Calculated properties

At the transition-state theory on RPBE//r2SCAN+rVV10 level, the etch step (*Si)(*SiF)2SiF + MeOH(g) → (*Si)(*SiF)2Si(OCH3) + HF(g) (MeOH replacing F) on Si(110), with one F on each top Si atom (1.25 nm² cell) (remark: r2SCAN+rVV10 missed its lab check on barriers) shows a log10 of the rate of passage through the TS in s⁻¹ per free site from the gas-phase reactant at 1 Torr and 25 °C of -22.6, a log10 of the rate of passage through the TS in s⁻¹ per free site from the gas-phase reactant at 1 Torr and 250 °C of -12.4 and a log10 of the rate of passage through the TS in s⁻¹ per free site from the gas-phase reactant at 1 Torr and 600 °C of -6.9.